First-principles data

In6PAs4Sb in Pmm2, no. 25 / PET-OMAD-S (machine-learned potential) / Debye temperature from elastic constants: 228.4 K
Co4HfTiSi4 in Cmmm / DFT-PBEsol / Debye temperature from elastic constants: 539.7 K
Pd3PtGe4 (palladium platinum germanide) in Pm, no. 6 / DFT-PBEsol / Debye temperature from elastic constants: 311.3 K
MgScZn4 in Pmmm / DFT-PBEsol / Debye temperature from elastic constants: 362.6 K
In2K2As2O in C2/m, no. 12 / SevenNet-l3i5+D3(BJ) (machine-learned potential) / Debye temperature from elastic constants: 190.6 K
Ca2ZrSnN4 (calcium zirconium tin nitride) in P2/m, no. 10 / vdW-DF-cx / Debye temperature from elastic constants: 629.1 K
VRu5 intermetallic in Cmmm, no. 65 / DFT-PBEsol / Debye temperature from elastic constants: 520.1 K
Al3InN3P in Pm, no. 6 / PET-OMAD-S (machine-learned potential) / Debye temperature from elastic constants: 541.8 K